First-principles data

## ThIr3B2 [P6/mmm, hexagonal]
r²SCAN results
boron 2p occupation number per atom: 2.5
E_F-referenced center of mass of the occupied B 2p partial DOS: -4.88 eV

## MnRhZnGa [F-43m, cubic]
r²SCAN results
⟨V_Bader⟩(Mn): 11.6 Å^3
⟨V_Bader⟩(Rh): 18.1 Å^3
⟨V_Bader⟩(Zn): 11.9 Å^3
⟨V_Bader⟩(Ga): 13.3 Å^3

## Ba2ZnIn3 [Cm, monoclinic]
r²SCAN results
⟨q_Bader⟩(Ba): 1.17 e
⟨q_Bader⟩(Zn): -0.45 e
⟨q_Bader⟩(In): -0.63 e

## CrAu5 [C2/m, monoclinic]
r²SCAN results
B_0: 145 GPa